{"compound": "α-cristobalite SiO2(101) with 4.9 single silanols per nm²", "system": "surface O atom (bonded to H and Si, and to Hf of the adsorbate; level with the adsorbate-free surface's top heavy atom) beside the adsorbed product of the step O-Hf(NEt2)3* → O-Hf(NHEt)(NEt2)2* + CH2=CH2 (earlier: Hf(NEt2)4 binds at O-H and loses NEt2 as HNEt2), coverage 0.61 per nm²", "method": "r2SCAN+rVV10", "remark": "the product may have lower forms", "bond length d(O-H) [Å]": 0.97, "bond length d(O-Si) [Å]": 1.65, "length of the O-Hf bond to the adsorbed species [Å]": 2.49}
{"compound": "amorphous InGaZnO4 with 6.9 OH groups/nm²", "system": "surface O atom (bonded to H and 2 Ga; 1.8 Å below the adsorbate-free surface's top heavy atom) beside reacted F2 (split into F (on Ga and Zn) and F (on Ga)), adsorbate coverage of 0.86 per nm²", "method": "r2SCAN+rVV10", "remark": "one small patch, and a learned potential made the glass; the surface is metastable, as it has a lower form; other products may be lower", "bond length d(O-H) [Å]": 0.97, "distance from O to its nearest bonded Ga neighbour [Å]": 1.89, "longest O–Ga bond [Å]": 2.26}